ordered MoSe₀.₇₅Te₁.₂₅ (Pm), Bi at the Mo position (site 3 of 4), 1/8 substitution by rVV10 → average DOS within approximately ±0.4 eV of the Fermi level 0.461 states/eV per atom
Cr2WMoN4 (P3m1) by PBEsol → average DOS within approximately ±0.4 eV of the Fermi level 0.594 states/eV per atom